Computed values

Formula & Space group & Case & Theory & Remark & Result \\
\hline
Ag9Zn2Ga & P4/mmm & neutral zinc vacancy, 24-site supercell & GGA-PBEsol & - & electronic density of states near the Fermi level (within about 0.4 eV) 0.297 states/eV per atom \\
TiV5 & C2/m & - & HSE06 & - & electronic density of states near the Fermi level (within about 0.4 eV) 1.093 states/eV per atom \\
Ba3Sr2Sb3 & P63/mcm & neutral Sb vacancy, 32-atom cell & GGA-PBEsol & - & electronic density of states near the Fermi level (within about 0.4 eV) 0.599 states/eV per atom \\
Y2ScAu2 & P4/mbm & neutral scandium vacancy, 30-site supercell & TASK & - & electronic density of states near the Fermi level (within about 0.4 eV) 0.901 states/eV per atom \\
Y2TaPt4Ge3 & C222 & Au substituting for Pt (site 3 of 3), 1 in 12 & r²SCAN & - & electronic density of states near the Fermi level (within about 0.4 eV) 0.501 states/eV per atom \\
ThSi2 & P6/mmm & neutral Th vacancy, 24-atom cell & r²SCAN & doubtful & electronic density of states near the Fermi level (within about 0.4 eV) 0.569 states/eV per atom \\
MnFe3Ni2 & P4mm & - & BEEF-vdW & - & electronic density of states near the Fermi level (within about 0.4 eV) 1.101 states/eV per atom; spin polarization around the Fermi energy -46.92 %; max. atomic spin moment ms 3.149 Bohr magnetons \\
HfRu2FeC & P2/m & substitutional niobium on the hafnium site, site fraction 1/6 & r2SCAN+SOC & - & electronic density of states near the Fermi level (within about 0.4 eV) 0.437 states/eV per atom \\
Y3Au4Si4 & Immm & neutral silicon-on-gold antisite (4-fold site), 33-site supercell & HSE06 & - & electronic density of states near the Fermi level (within about 0.4 eV) 0.254 states/eV per atom \\
TiNbW2N4 & Amm2 & - & r2SCAN+rVV10 & - & electronic density of states near the Fermi level (within about 0.4 eV) 0.270 states/eV per atom \\
Mo2Si3C5 & Imm2 & - & r²SCAN & - & electronic density of states near the Fermi level (within about 0.4 eV) 0.302 states/eV per atom \\
Ti2RuRh & Fm-3m & neutral hydrogen in an interstitial position, 32-site supercell & HSE06 & - & electronic density of states near the Fermi level (within about 0.4 eV) 0.583 states/eV per atom \\
LaCuGa & P31m & substitutional platinum on the copper site (next to 3 Ga and 6 La), site fraction 1/18 & r²SCAN & - & electronic density of states near the Fermi level (within about 0.4 eV) 0.529 states/eV per atom \\
MnAu5Cu & P4/mmm & neutral carbon in an interstitial position, 28-site supercell & GGA-PBEsol & - & electronic density of states near the Fermi level (within about 0.4 eV) 0.378 states/eV per atom; spin polarization around the Fermi energy -19.92 %; M_tot per cell 16.23 Bohr magnetons; max. atomic spin moment ms 4.128 Bohr magnetons \\
Ta4V2C3 & P3m1 & - & HSE06 & - & electronic density of states near the Fermi level (within about 0.4 eV) 0.270 states/eV per atom \\
Sr2Pt4PdGa3 & P-4m2 & substitutional zinc on the gallium site (8-fold site), site fraction 1/12 & GGA-PBEsol & - & electronic density of states near the Fermi level (within about 0.4 eV) 0.402 states/eV per atom \\